Calculated properties

At the r²SCAN+rVV10 level, the reaction [C2H2N3]H* + Hf(NMe2)4 → [C2H2N3]Hf(NMe2)3* + HNMe2 (Hf(NMe2)4 = tetrakis(dimethylamido)hafnium) at a full inhibitor layer of 1,2,4-triazole (bound by triazole → C2H3N3*; 3.8 per nm²), less one molecule per cell, on pristine Ru(0001) (1.57 nm² cell) (remark: not checked against measurements; the separated products may be too high) shows an overall energy change of reaction from isolated reactants to isolated products of -1.92 eV.
According to harmonic transition-state theory on rev-vdW-DF2, CH$_3$CCH(ads) → CH$_3$CC(ads) + H(ads) on Al-terminated Al$_3$Ta(110) (remark: this method missed its lab check on barriers) has a log10 of the rate constant of the forward reaction in s⁻¹ at 200 °C of 1.5, a log10 of the rate constant of the forward reaction in s⁻¹ at 300 °C of 3.6, a log10 of the rate constant of the forward reaction in s⁻¹ at 400 °C of 5.1, a log10(k$_{rev}$/s⁻¹) at 300 °C, per site at unit coverages of 7.7 and a log10 γ at 300 °C, γ = reaction probability per gas-surface collision of -0.1.